DFT results

Calculations on a defect pair of Al on the Hf site and N on the O site in HZO in Pc, monoclinic (polar orthorhombic phase, Hf and Zr in alternate (001) planes, charge +1, spin 1/2, on the O site with 2 Hf and 1 Zr at a mean 2.11 Å, about C1 symmetry, nucleus: Zr with 6 O at 2.03 to 2.22 Å and 1 N at 2.36 Å, 2.36 Å from the atom with the most spin) with DFT-HSE06 (remark: the isotropic part is numerically unsure by about 3 MHz; the isotropic part lacks core polarization) yield an A(⁹¹Zr) principal value (smallest in magnitude) of 7.95 MHz, a ⁹¹Zr hyperfine interaction tensor eigenvalue of second-largest magnitude of 8.09 MHz and a ⁹¹Zr principal hyperfine coupling constant of largest magnitude of 9.48 MHz.
With DFT-HSE06, we obtain for Ta on the Zr site in monoclinic zirconia in P21/c, monoclinic (charge 0, spin 1/2, about C1 symmetry, nucleus: Zr with 7 O at 2.06 to 2.27 Å, 3.47 Å from the atom with the most spin) (remark: hardly checked against measurements for such a metal; the isotropic part is numerically unsure by about 3 MHz; the isotropic part lacks core polarization) an A(⁹¹Zr) principal value (smallest in magnitude) of -3.46 MHz, a ⁹¹Zr hyperfine interaction tensor eigenvalue of second-largest magnitude of -3.53 MHz and a ⁹¹Zr principal hyperfine coupling constant of largest magnitude of -4.79 MHz.
With DFT-HSE06, we obtain for F on O's site next to a vacancy of O in ZrSiO4 in I41/amd (charge 0, spin 1/2, about Cs symmetry, nucleus: Zr with 7 O at 2.10 to 2.29 Å, 3.01 Å from the atom with the most spin) (remark: hardly checked against measurements for such a metal; this charge is never the stable one; much of the isotropic part may be the PAW potential's error; the isotropic part is numerically unsure by about 3 MHz; the orbital term is left out, and may be large; the isotropic part lacks core polarization) an A(⁹¹Zr) principal value (smallest in magnitude) of -15.4 MHz, a ⁹¹Zr hyperfine interaction tensor eigenvalue of second-largest magnitude of -17.1 MHz and a ⁹¹Zr principal hyperfine coupling constant of largest magnitude of -27.1 MHz.
Calculations on a defect pair of Zr on the Al site and Zr on the Al site in wurtzite aluminum nitride (charge +1, spin 1/2, about Cs symmetry, nucleus: Zr with 4 N at 2.04 to 2.09 Å, part of the defect and with the most spin, mean of 2 alike) with DFT-HSE06 (remark: hardly checked against measurements for such a metal; much of the isotropic part may be the PAW potential's error; the isotropic part is numerically unsure by about 3 MHz; the orbital term is left out, and may be large; the isotropic part lacks core polarization) yield an A(⁹¹Zr) principal value (smallest in magnitude) of 6.27 MHz, a ⁹¹Zr hyperfine interaction tensor eigenvalue of second-largest magnitude of 22.5 MHz and a ⁹¹Zr principal hyperfine coupling constant of largest magnitude of -62.3 MHz.